Simulation summary

According to DFT (PBEsol), ordered Mo0.5W0.5Au5 (No. 12) has a ΔH_mix relative to WAu5 (Cmmm) and MoAu5 (Cmmm) of -0.724 meV/atom, a ν (Hill average) of 0.398, a longitudinal sound velocity v_l (polycrystalline) of 3.570 km/s, a v_t (polycrystal) of 1.471 km/s and a Debye temperature (elastic) of 193.4 K.